Calculated properties

crystal & space group & system & functional & remark & effective energy of formation of the defect at low temperature, stoichiometric crystal [eV] \\
\hline
Re2Al & I4/mmm & Re vacancy & RPBE + dilute-defect thermodynamics & not checked against measurements & 2.44 \\